Simulation summary

| Crystal | System | Method | Remark | E_seg^FS (substitutional site in bulk Ru → most stable site on either fracture surface, negative = bound) [eV] |
|---|---|---|---|---|
| Si at the [1-100](11-23) STGB in hcp Ru (tilt axis [1-100], boundary plane (11-23)) | A = 0.83 nm² per solute | r²SCAN | not checked against measurements; the host has moments that may be an artifact | -1.90 |